Computed values

Task: estimate the HSE06 result for InAlAu₂O₄ (R3̄m).
Answer: formation energy -1.37 eV/atom

Task: estimate the PET-OMat-S (machine-learned potential) result for TiNi5 (C2/m).
Answer: formation energy -0.28 eV/atom

Task: estimate the r²SCAN result for Ga₆AlAs₇ (R3m).
Answer: formation energy -0.48 eV/atom

Q: What does OFR2 give for La2Co2Ge (R-3m) (remark: doubtful: it includes the strain energy of another functional's geometry)?
A: The formation energy is -0.31 eV/atom.

Task: estimate the rVV10 result for C₁₈H₁₀Cl₂O₂Te₂ (P2₁/c).
Answer: formation energy -0.13 eV/atom

Task: estimate the PBEsol result for NpSbSe (P4/nmm).
Answer: formation energy -0.71 eV/atom

Q: What does RPA@r²SCAN give for RhKS₂ (R3m)?
A: The formation energy is -0.96 eV/atom.

Task: estimate the SCAN+rVV10 result for AlCu₃Ni (I4mm) (remark: doubtful: it includes the strain energy of another functional's geometry).
Answer: formation energy -0.13 eV/atom

Q: What does HSE06 give for AlCuV (P4/nmm) (remark: doubtful: it includes the strain energy of another functional's geometry)?
A: The formation energy is -0.25 eV/atom.

Task: estimate the LDA result for Hf₉Mg₂CaN₃ (P3̄m1) (remark: doubtful: it includes the strain energy of another functional's geometry).
Answer: formation energy -0.79 eV/atom

Q: What does rVV10 give for MnHf₂Se₃S₃ (Cm)?
A: The formation energy is -1.15 eV/atom.

Task: estimate the PBEsol result for GdAgO2 (R-3m).
Answer: formation energy -2.27 eV/atom

Q: What does PBEsol give for AgFr₂Br₆ (Fm3̄m)?
A: The formation energy is -0.98 eV/atom.

Task: estimate the r²SCAN result for CoRuZrGe (F4̄3m).
Answer: formation energy -0.48 eV/atom

Task: estimate the LDA result for SnSi₈C (R3m).
Answer: formation energy 0.30 eV/atom

Q: What does r²SCAN give for InScSe₂O₈ (P3̄m1)?
A: The formation energy is -1.41 eV/atom.